Computed values

When orthorhombic sulfur dioxide [Aea2] (at 1 GPa) is calculated with HSE06+D3, the computed direct gap Eg,dir is 5.077 eV and the reciprocal of the direction-averaged inverse hole effective mass is 1.760 m_e.
We ran DSH on orthorhombic Sr4SeTe3 [Cmmm] (-1.2% uniaxial strain along [100]) and found that its computed electronic band gap is 2.9 eV.
When cubic Mn3Ge [Pm-3m] (spins parallel) is calculated with DFT (LDA), the atomic volume is 11 Å³/atom.
We ran DFT-PBEsol on RuNi3Cu4 [P-4m2] and found that its G_VRH is 71.99 GPa, its E_Hill is 192.2 GPa, its c11 is 246.9 GPa, its c12 is 166.9 GPa, its c13 is 169.6 GPa and its c33 is 236.6 GPa.